Simulation summary

Within DFT-r2SCAN, ordered TiGe0.25Si1.75 [I212121] is found to have a heat of formation of -0.50 eV per atom. Li4Sc3US8 [R-3m] was studied in DFT-r2SCAN, where its Bader partial charge averaged over Li sites equals 0.91 e, its Bader partial charge averaged over Sc sites equals 1.85 e, its Bader partial charge averaged over U sites equals 1.98 e and its Bader partial charge averaged over S sites equals -1.39 e. SrIrGa6 [P4/mmm] was studied in DFT-r2SCAN, where its CIELAB lightness L* equals 80, its CIELAB a* equals 4, its b* equals 7 and its chroma C* equals 8. Within r²SCAN+U, RbCrF6 [R-3] is found to have a cell volume per atom of 14.9 A^3/atom. AgTeO3 [P21/m] was studied in DFT-r2SCAN, where its K/μ equals 2.16, its longitudinal elastic wave velocity (vl) equals 4.40 km s⁻¹, its S-wave velocity VS equals 2.35 km s⁻¹, its average speed of sound equals 2.63 km s⁻¹, its Debye temperature equals 326 K and its theoretical minimum κL equals 0.88 W/(m·K). Within DFT-r2SCAN, La2MgRhO6 [P-1] is found to have a La 5d projected DOS at the Fermi level (states/eV per La atom) of 0.052, a La 4f projected DOS at the Fermi level (states/eV per La atom) of 0.017, a Rh 4d projected DOS at the Fermi level (states/eV per Rh atom) of 1.59 and an O 2p projected DOS at the Fermi level (states/eV per O atom) of 0.19. YTiP [P4/nmm] was studied in DFT-r2SCAN, where its Bader volume averaged over Y sites equals 17.3 Å³, its Bader volume averaged over Ti sites equals 13.0 Å³ and its Bader volume averaged over P sites equals 26.3 Å³. Within DFT-r2SCAN, La4Pd12Cu [Im-3m] is found to have a 450 nm reflectance of 49 %, a 550 nm reflectance of 49 %, a 633 nm reflectance of 45 % and a 650 nm reflectance of 45 %.